* NpAsS (space group P4/nmm): DFT-PBEsol computed band-gap energy 0.0 eV
* Rb2TlP (space group Amm2): DFT-r2SCAN cell length a 4.281 angstrom, b 5.399 angstrom, cell length c 13.18 angstrom, crystal density 4.428 g/cm³, average distance from each atom to its closest neighbor 3.136 angstrom, mean nearest-neighbour (NN) distance of phosphorus for a coordination number of 2 2.701 angstrom
* tetragonal ordered Hg₀.₅Zn₀.₅Te (space group I4̄2d, No. 122): PET-OMat-S (machine-learned potential) C44 24.30 GPa, Hill-averaged Poisson ratio 0.297, isotropic aggregate VP 3.027 km/s, polycrystalline transverse sound velocity 1.627 km/s, Debye temperature from elastic constants 168.7 K
* rhombohedral AgYSSe(101̄1) (space group R3̄m, No. 166), 11.2 Å thick layer: rev-vdW-DF2 (remark: doubtful: it includes the strain energy of another functional's geometry) E_surf 0.9 J m⁻²